Calculated properties

## diamond cubic silicon (Fd3̄m), complex of a carbon substitutional and cobalt in an interstitial position (C_Si–Coᵢ), charge 0, spin 1/2, about C2v symmetry, nucleus: Si with 1 C at 1.99 Å, 1 Co at 2.37 Å and 3 Si at 2.44 to 2.46 Å, 2.37 Å from the atom with the most spin, mean of 2 alike
r2SCAN on HSE06 geometries results
remark: the isotropic part lacks core polarization
isotropic hyperfine constant a(²⁹Si): -4.28 MHz
b(²⁹Si) (A∥ = a + 2b): -6.07 MHz